tetragonal HfZr2Sn2 (P4/mbm) by r²SCAN -> ε2^inter(0.5 eV) 45, ε2^inter(0.75 eV) 35, ε2^inter(1 eV) 25, ε2^inter(1.25 eV) 24, ε2^inter(1.5 eV) 18, ε2^inter(2 eV) 18
trigonal Sr3RhTi2O9 (P-3m1) by HSE06 -> calculated lowest direct bandgap 1.39 eV
Li3Mg2USe6 (C2/m) by r²SCAN -> E_form -1.46 eV atom⁻¹
jarosite (KFe3(SO4)2(OH)6) by r2SCAN+U -> occupation n_3p per K atom 6.0, K 3p-band center vs. VBM (occupied states) -11.18 eV, occupation n_3d per Fe atom 5.6, Fe 3d-band center vs. VBM (occupied states) -6.10 eV, occupation n_1s per H atom 0.3, H 1s-band center vs. VBM (occupied states) -6.30 eV